Computed values

orthorhombic Cd2Br3Cl [Fmm2, No. 42] by DFT (PBE) (remark: doubtful: it includes the strain energy of another functional's geometry) -> ΔE_mix vs. P-4m2 CdCl2 and P-4m2 CdBr2 -0.096 meV per atom